Calculated properties

Na2 Pb2 S3 (C2/m) was studied in HSE12s, where its calculated Eg (direct) equals 2.070 eV and its hole effective mass (harmonic mean over directions) equals 0.460 m_0.
Within r²SCAN, In substituting for Zn (next to 3 Se and 1 Te) in Se2 Te1 Zn3 (C222) (on 1 of 12 sublattice sites) is found to have a substitution energy of 1.39 eV.
Co1 Pt2(001) surface (Cmcm) (9.5 Å thick film) was studied in PBEsol+DMFT, where its max. long-lived d moment (PM state) equals 1.712 μB, its largest instantaneous d-electron local moment equals 1.949 μB and its quasiparticle mass enhancement factor m*/mb equals 3.584.
Y substituting for Sr (17-fold site) in In8 Mg3 Sr3 (Immm) (doped with 11.1% yttrium) was studied in GGA-PBEsol, where its DOS near EF (about ±0.4 eV) equals 0.383 states/eV per atom.